TaNbPd (I4mm)
functional: DFT (r2SCAN)
electrons per atom (filled shells, Ta 5d): 4.0
band centre from the Fermi level (filled shells, Ta 5d): -2.11 eV
electrons per atom (filled shells, Nb 4d): 4.2
band centre from the Fermi level (filled shells, Nb 4d): -1.99 eV
electrons per atom (filled shells, Pd 4d): 9.2
band centre from the Fermi level (filled shells, Pd 4d): -3.64 eV

BaSr2Zn3 (P4/mmm)
functional: DFT (r2SCAN)
electrons per atom (filled shells, Ba 5p): 6.0
band centre from the Fermi level (filled shells, Ba 5p): -14.05 eV
electrons per atom (filled shells, Zn 3d): 10
band centre from the Fermi level (filled shells, Zn 3d): -7.20 eV

Rb2KPbF8 (P2/m)
functional: DFT (r2SCAN)
electrons per atom (filled shells, Pb 6p): 0.7
band centre from the valence band top (filled shells, Pb 6p): -2.33 eV
electrons per atom (filled shells, F 2p): 5.6
band centre from the valence band top (filled shells, F 2p): -0.93 eV

AgBiFe2O6(O2) (P1)
functional: r²SCAN+U
electrons per atom (filled shells, Fe 3d): 5.7
band centre from the valence band top (filled shells, Fe 3d): -5.79 eV
electrons per atom (filled shells, O 2p): 4.8
band centre from the valence band top (filled shells, O 2p): -3.54 eV

NiPt (Pmc21)
functional: DFT (r2SCAN)
electrons per atom (filled shells, Ni 3d): 8.7
band centre from the Fermi level (filled shells, Ni 3d): -2.17 eV
electrons per atom (filled shells, Pt 5d): 9.0
band centre from the Fermi level (filled shells, Pt 5d): -3.66 eV

CaSn2Sb2 (Cmcm)
functional: r²SCAN+rVV10
electrons per atom (filled shells, Sb 5p): 3.7
band centre from the Fermi level (filled shells, Sb 5p): -2.59 eV

Sc4Ge2N (I4/mmm)
functional: DFT (r2SCAN)
electrons per atom (filled shells, N 2p): 4.2
band centre from the Fermi level (filled shells, N 2p): -4.72 eV

MnPd3As2 (P-1)
functional: DFT (r2SCAN)
electrons per atom (filled shells, As 4p): 3.6
band centre from the Fermi level (filled shells, As 4p): -4.30 eV

Ba2YBiO6 (C2/m)
functional: DFT (r2SCAN)
electrons per atom (filled shells, Bi 6p): 1.1
band centre from the valence band top (filled shells, Bi 6p): -3.49 eV
electrons per atom (filled shells, O 2p): 5.1
band centre from the valence band top (filled shells, O 2p): -1.33 eV

CsUOBr4 (C2/m)
functional: r²SCAN+rVV10
electrons per atom (filled shells, O 2p): 4.4
band centre from the valence band top (filled shells, O 2p): -3.70 eV
electrons per atom (filled shells, Br 4p): 5.3
band centre from the valence band top (filled shells, Br 4p): -1.69 eV

LuOsB2 (Pnma)
functional: DFT (r2SCAN)
electrons per atom (filled shells, Lu 5d): 2.2
band centre from the Fermi level (filled shells, Lu 5d): -3.42 eV
electrons per atom (filled shells, Lu 4f): 14
band centre from the Fermi level (filled shells, Lu 4f): -4.20 eV
electrons per atom (filled shells, Os 5d): 6.7
band centre from the Fermi level (filled shells, Os 5d): -3.41 eV

Nb4VW5 (P4/mmm)
functional: DFT (r2SCAN)
electrons per atom (filled shells, Nb 4d): 4.3
band centre from the Fermi level (filled shells, Nb 4d): -2.16 eV
electrons per atom (filled shells, V 3d): 3.9
band centre from the Fermi level (filled shells, V 3d): -1.51 eV
electrons per atom (filled shells, W 5d): 5.0
band centre from the Fermi level (filled shells, W 5d): -2.03 eV

ScCoGa4 (Cmcm)
functional: DFT (r2SCAN)
electrons per atom (filled shells, Ga 4p): 2.2
band centre from the Fermi level (filled shells, Ga 4p): -3.86 eV

LaZnFe2O6 (Pm)
functional: r²SCAN+U
electrons per atom (filled shells, Fe 3d): 5.6
band centre from the valence band top (filled shells, Fe 3d): -5.69 eV
electrons per atom (filled shells, O 2p): 5.0
band centre from the valence band top (filled shells, O 2p): -2.73 eV

Ca2Ni3PtAs4 (P-4m2)
functional: DFT (r2SCAN)
electrons per atom (filled shells, As 4p): 3.9
band centre from the Fermi level (filled shells, As 4p): -4.15 eV

Sr2CaUN4 (P2/m)
functional: DFT (r2SCAN)
electrons per atom (filled shells, U 6d): 2.1
band centre from the valence band top (filled shells, U 6d): -2.50 eV
electrons per atom (filled shells, U 5f): 2.6
band centre from the valence band top (filled shells, U 5f): -1.36 eV
electrons per atom (filled shells, N 2p): 4.3
band centre from the valence band top (filled shells, N 2p): -1.67 eV

Ca8RhPt2 (Cm)
functional: DFT (r2SCAN)
electrons per atom (filled shells, Rh 4d): 9.1
band centre from the Fermi level (filled shells, Rh 4d): -1.74 eV
electrons per atom (filled shells, Pt 5d): 9.5
band centre from the Fermi level (filled shells, Pt 5d): -3.02 eV

Ba2CaAu3Sn4 (P-4m2)
functional: DFT (r2SCAN)
electrons per atom (filled shells, Sn 5p): 3.3
band centre from the Fermi level (filled shells, Sn 5p): -2.17 eV

Mg2Cu3Ga2 (C2/m)
functional: DFT (r2SCAN)
electrons per atom (filled shells, Cu 3d): 9.8
band centre from the Fermi level (filled shells, Cu 3d): -3.38 eV
electrons per atom (filled shells, Ga 4s): 1.4
band centre from the Fermi level (filled shells, Ga 4s): -6.83 eV
electrons per atom (filled shells, Ga 4p): 3.2
band centre from the Fermi level (filled shells, Ga 4p): -3.19 eV

α-Ti3AlC2
functional: DFT (r2SCAN)
electrons per atom (filled shells, Ti 3d): 2.8
band centre from the Fermi level (filled shells, Ti 3d): -2.55 eV
electrons per atom (filled shells, Al 3p): 2.4
band centre from the Fermi level (filled shells, Al 3p): -2.46 eV
electrons per atom (filled shells, C 2p): 3.4
band centre from the Fermi level (filled shells, C 2p): -3.28 eV

Hf4CuSnC2 (P-6m2)
functional: DFT (r2SCAN)
electrons per atom (filled shells, Hf 5d): 3.0
band centre from the Fermi level (filled shells, Hf 5d): -2.98 eV
electrons per atom (filled shells, Cu 3d): 9.7
band centre from the Fermi level (filled shells, Cu 3d): -3.27 eV
electrons per atom (filled shells, Sn 5s): 1.4
band centre from the Fermi level (filled shells, Sn 5s): -7.82 eV

Sr2CuO2F (R-3m)
functional: DFT (r2SCAN)
electrons per atom (filled shells, Cu 3d): 9.5
band centre from the valence band top (filled shells, Cu 3d): -1.15 eV
electrons per atom (filled shells, O 2p): 5.3
band centre from the valence band top (filled shells, O 2p): -2.68 eV
electrons per atom (filled shells, F 2p): 5.8
band centre from the valence band top (filled shells, F 2p): -5.19 eV

Mg6Ga2Al (C2/m)
functional: DFT (r2SCAN)
electrons per atom (filled shells, Ga 4s): 1.6
band centre from the Fermi level (filled shells, Ga 4s): -6.09 eV
electrons per atom (filled shells, Ga 4p): 3.2
band centre from the Fermi level (filled shells, Ga 4p): -2.85 eV
electrons per atom (filled shells, Al 3p): 2.7
band centre from the Fermi level (filled shells, Al 3p): -3.20 eV

C14H13N3O7Zn (P-1)
functional: r²SCAN+rVV10
electrons per atom (filled shells, N 2p): 3.0
band centre from the valence band top (filled shells, N 2p): -5.29 eV
electrons per atom (filled shells, H 1s): 0.6
band centre from the valence band top (filled shells, H 1s): -6.20 eV
electrons per atom (filled shells, Zn 3d): 10
band centre from the valence band top (filled shells, Zn 3d): -4.52 eV

LaCoSi (P4/nmm)
functional: r²SCAN+rVV10
electrons per atom (filled shells, Si 3p): 2.9
band centre from the Fermi level (filled shells, Si 3p): -3.02 eV

RbAuS (Cmcm)
functional: r²SCAN+rVV10
electrons per atom (filled shells, Rb 4p): 6.0
band centre from the valence band top (filled shells, Rb 4p): -11.03 eV
electrons per atom (filled shells, Au 5d): 9.6
band centre from the valence band top (filled shells, Au 5d): -3.47 eV
electrons per atom (filled shells, S 3p): 5.0
band centre from the valence band top (filled shells, S 3p): -2.64 eV

Ca3Y4Te8 (C2/m)
functional: r²SCAN+rVV10
electrons per atom (filled shells, Y 4d): 2.0
electrons per atom (filled shells, Te 5s): 1.7
band centre from the Fermi level (filled shells, Te 5s): -12.19 eV
electrons per atom (filled shells, Te 5p): 4.9
band centre from the Fermi level (filled shells, Te 5p): -3.79 eV

BaUZrO6 (P-31c)
functional: DFT (r2SCAN)
electrons per atom (filled shells, Ba 5p): 5.9
band centre from the valence band top (filled shells, Ba 5p): -10.16 eV
electrons per atom (filled shells, U 6d): 1.7
band centre from the valence band top (filled shells, U 6d): -3.00 eV
electrons per atom (filled shells, U 5f): 2.4
band centre from the valence band top (filled shells, U 5f): -1.59 eV

IrBiP (P21/c)
functional: DFT (r2SCAN)
electrons per atom (filled shells, Ir 5d): 7.9
band centre from the valence band top (filled shells, Ir 5d): -3.53 eV
electrons per atom (filled shells, Bi 6s): 1.8
band centre from the valence band top (filled shells, Bi 6s): -11.14 eV
electrons per atom (filled shells, Bi 6p): 3.1
band centre from the valence band top (filled shells, Bi 6p): -3.40 eV

Pr2MgGe2 (P4/mbm)
functional: DFT (r2SCAN)
electrons per atom (filled shells, Pr 5d): 2.3
band centre from the Fermi level (filled shells, Pr 5d): -1.83 eV
electrons per atom (filled shells, Ge 4s): 1.4
band centre from the Fermi level (filled shells, Ge 4s): -8.34 eV
electrons per atom (filled shells, Ge 4p): 3.1
band centre from the Fermi level (filled shells, Ge 4p): -2.22 eV

CaTiAs2 (R-3m)
functional: DFT (r2SCAN)
electrons per atom (filled shells, Ti 3d): 2.7
band centre from the Fermi level (filled shells, Ti 3d): -2.45 eV
electrons per atom (filled shells, As 4s): 1.7
band centre from the Fermi level (filled shells, As 4s): -10.66 eV
electrons per atom (filled shells, As 4p): 4.2
band centre from the Fermi level (filled shells, As 4p): -2.60 eV

LaFe2SnO6 (P1)
functional: r²SCAN+U
electrons per atom (filled shells, La 5d): 1.2
band centre from the valence band top (filled shells, La 5d): -4.27 eV
electrons per atom (filled shells, La 4f): 0.2
band centre from the valence band top (filled shells, La 4f): -3.16 eV
electrons per atom (filled shells, Fe 3d): 5.9
band centre from the valence band top (filled shells, Fe 3d): -4.91 eV